{"compound": "Al₂O₃ film on the As-terminated In₀.₅Ga₀.₅As(001) substrate", "system": "As dangling bond (backed by one Al, one Ga and one In) with added OH (charge -2; 0.1 Å into the In0.5Ga0.5As from the interface; nearest its centre are H at 1.2 Å, O at 1.3 Å and Al at 1.6 Å) in a stack", "method": "PBEsol on HSE06 geometries", "remark": "atoms' shifts narrowly missed their lab check; one small model of the interface; the alloy is an ordered stand-in; the passivant doesn't stay bonded at the defect; the defect has rebonded away from its first site", "initial-state In 3d binding-energy shift caused by the defect (one atom 3.9 Å from the defect's centre) [eV]": -0.44, "initial-state Al 2p binding-energy shift caused by the defect (one atom 4.0 Å from the defect's centre) [eV]": -0.57, "initial-state O 1s binding-energy shift caused by the defect (one atom 4.0 Å from the defect's centre, the lower in value of 2 sorts there) [eV]": -0.59, "initial-state O 1s binding-energy shift caused by the defect (one atom 4.0 Å from the defect's centre, the higher in value of 2 sorts there) [eV]": -0.30, "initial-state As 3d binding-energy shift caused by the defect (one atom 4.0 Å from the defect's centre) [eV]": -0.20, "initial-state O 1s binding-energy shift caused by the defect (one atom 4.6 Å from the defect's centre) [eV]": -0.71}